gaseous GeMeBr⁻ (doublet, anion of: bromo(methyl)germanium) was studied in ωB97X-D3(BJ), where its zero-point energy equals 0.978 eV, its lowest harmonic wavenumber equals 152 cm-1 and its highest harmonic wavenumber equals 3109 cm-1.

A C atom (in a molecule with no bond to the surface; bonded to H, O and C) of intact adsorbed benzaldehyde on CH3-functionalized a-SiO2 with 4.1 Si-CH3 sites per nm² (coverage 0.69 per nm²) was studied in r2SCAN on r2SCAN+rVV10 geometries (remark: one small patch, and a learned potential made the glass; at best metastable, as a reacted form is lower), where its Bader charge of C (ground state) equals 0.99 e, its Bader charge of C (with the core hole, counting its charge) equals -0.12 e and its adsorbate's gain of Bader electrons with the core hole (which overstates the charge transfer) equals 0.09.